Calculated properties

With r2SCAN+rVV10, we obtain for hexagonal CsDyS2 in P63/mmc a volume of 28.4 Å³/atom.

Calculations on CsSO3F in P21/c with r²SCAN yield an electron effective mass of 0.53 m_e.

With r2SCAN+U+rVV10, we obtain for monoclinic CsTl2WBr8 in P2/m an electrons per atom (filled shells, Br 4p) of 5.3 and a band centre from the Fermi level (filled shells, Br 4p) of -2.30 eV.

Calculations on tetragonal LaYAg2Sb4 in P4mm with r2SCAN+rVV10 yield a wavelength (dip in reflectance) of 600 nm and a reflectance (dip in reflectance) of 45 %.

Calculations on monoclinic Tl3TbY2Te6 in C2/m with r2SCAN+rVV10 shifted to the HSE06 gap yield a refractive index at long wavelengths of 2.99, an electronic permittivity of 8.95, a refractive index at 589 nm of 3.48, a birefringence at long wavelengths of 0.076, a birefringence at 589 nm of 0.084 and an onset of direct absorption at 1 per μm of 2.36 eV.

Calculations on tetragonal Hf2IrGa2 in P4/mnc with r²SCAN yield a plasma frequency of 1.39 eV, a rms Fermi velocity of 3.23 ×10⁵ m/s, a resistivity times mean free path of 95.0 ×10⁻¹⁶ Ω m², a lowest plasma frequency of 1.24 eV, a highest plasma frequency of 1.65 eV and a resistivity times mean free path along best axis of 73.4 ×10⁻¹⁶ Ω m².

With r2SCAN with spin–orbit coupling, we obtain for Tl6SI4 in P4/mnc a valence spin splitting of 0.00 meV, a valence spin splitting coefficient α of 0.00 eV Å, a conduction spin splitting of 0.00 meV and a conduction spin splitting coefficient α of 0.00 eV Å.

With HSE, we obtain for LiAl2PN4 in I-42m a calculated least direct gap of 5.12 eV and a calculated band gap with spin-orbit coupling of 4.38 eV.

With r²SCAN, we obtain for Mg3Ag2In3 in R32 a nearest neighbours (Mg–In) of 2.81 Å and a nearest neighbours (Ag–In) of 2.94 Å.

Calculations on orthorhombic LaPdAl in Pnma with r²SCAN yield a width of hyperbolic range of 0.00 eV and a mean interband ε2 from 800 to 2500 nm of 41.

With r2SCAN shifted to the HSE06 gap, we obtain for monoclinic Gd3NbO7 in Pc an onset of direct absorption at 1 per μm of 4.54 eV, a calculated onset above band gap of 0.08 eV, an onset of direct absorption at 10 per μm of 5.34 eV, a direct absorption at 589 nm of 0.00 per μm and an efficiency of an ideal solar cell 0.5 μm thick by direct absorption of 0.0 %.

With r²SCAN, we obtain for hexagonal Sc3Ru3SiAs2 in P-62m a nearest neighbours (Ru–Si) of 2.43 Å, a nearest neighbours (Ru–As) of 2.61 Å and a nearest neighbours (Sc–Si) of 2.73 Å.

With r²SCAN, we obtain for Na3NiCr3S8 in R-3m an energy above hull of 40 meV/atom, a cohesive energy of 3.86 eV/atom and a density of 3.23 g/cm³.

Calculations on triclinic Co5Ni4Rh in P1 with r²SCAN yield a states at the Fermi level of 0.93 per eV per atom.

With r²SCAN, we obtain for monoclinic NiPtZn in Cm a nearest neighbours (Ni–Zn) of 2.54 Å, a nearest neighbours (Pt–Zn) of 2.54 Å and a nearest neighbours (Ni–Pt) of 2.56 Å.

Calculations on tetragonal HgAl2Po4 in I-4 with r2SCAN+rVV10 yield a states at Fermi level with spin-orbit coupling of 0.002 per eV per atom.